Computed values

LaAuGa6 in P4/mmm, No. 123
functional: HSE12s
remark: without LO-TO splitting
highest zone-center phonon frequency: 256 cm-1